Calculated properties

BAl2N3 (Cc)
functional: MS1
calculated band gap E_g: 3.49 eV

Al₃AsSb₂ (No. 119)
functional: DFT-PBEsol
formation enthalpy: -0.19 eV atom⁻¹

ZnSc₃ (No. 139)
functional: DFT-PBEsol
remark: doubtful: the cell is unstable against strain in DFT
elastic constant C11: 51.72 GPa
elastic constant C12: 82.65 GPa
elastic constant C13: 50.89 GPa
elastic constant C33: 76.84 GPa
elastic constant C44: 36.40 GPa

Ti2Rh (I4/mmm)
functional: DFT-HSE06
calculated band gap E_g: 0.00 eV
measured: Ti2Rh (phase not stated): band gap = 0 eV (a metal, no gap)

ZnRu₃V₂ (No. 123)
functional: AM05
N(E) within ~0.2 eV of E_F: 0.637 states/eV per atom

BiTi₂ (No. 139), (100) biaxial strain, ε = +3%
functional: DFT-PBEsol
V/N: 19.9 Å3/atom

Zn3In2Te2 (R-3m)
functional: vdW-DF3-opt1
N(E) within ~0.2 eV of E_F: 0.513 states/eV per atom

Ta₂Mg₂O₇ (No. 12)
functional: SCAN+rVV10
CBM effective mass: 1.72 m_e